Computed values

| Crystal | Case | Theory | Remark | σ(E_f) over sites, q = -1 [eV] |
|---|---|---|---|---|
| Cl_O defect in amorphous InGaZnO₄ with a low mass density of 5.53 g cm⁻³ | Fermi level at the conduction band minimum, against ½Cl2 and ½O2 | HSE06 hybrid DFT | a learned potential made the glass; not checked against measurements; some of its traps are shallow in r2SCAN, and may ionise in a larger cell | 0.66 |